Computed values

Calculations on LuSF (P4/nmm) with PBE yield a G-modulus of 56 GPa and an elastic modulus (E) of 143 GPa.